compound  system  theory  remark  energy difference ΔE relative to the rutile structure [meV per formula unit]
α-PbO2-type TiO2 supercell of 16 formula units with 2 Ti replaced by Ga and another 1 by W  most stable of the configurations tested, unstressed  HSE06 on r²SCAN+rVV10 geometries  the same calculation in r2SCAN+rVV10 missed its lab check; these methods wrongly put other TiO2 phases below rutile; the α-PbO2-type cell's phonons weren't tested  2.0
α-PbO2-type TiO2 with 1 Gd for Ti and 1 Ta for Ti in 16 formula units  lowest arrangement found, stress-free  DFT (LDA)  the same calculation in r2SCAN+rVV10 missed its lab check; the rutile cell can't hold a distortion that may lower it; the α-PbO2-type cell is partly reconstructed; these methods wrongly put other TiO2 phases below rutile; the α-PbO2-type cell's phonons weren't tested  -61.1
anatase TiO2 co-doped with 1 Er substituting for Ti and 1 interstitial H per 16 formula units  most stable of the configurations tested, unstressed  HSE06 on r²SCAN+rVV10 geometries  the same calculation in r2SCAN+rVV10 missed its lab check; the rutile cell can't hold a distortion that may lower it; the frozen 4f shell biases this method; these methods wrongly put other TiO2 phases below rutile  -81.4
α-PbO2-type TiO2 supercell (16 formula units) containing 1 Gd_Ti and 1 F_O substitutional defects  most stable of the configurations tested, unstressed  DFT-PBEsol  the same calculation in r2SCAN+rVV10 missed its lab check; the rutile cell can't hold a distortion that may lower it; the α-PbO2-type cell is partly reconstructed; these methods wrongly put other TiO2 phases below rutile; the α-PbO2-type cell's phonons weren't tested  -36.4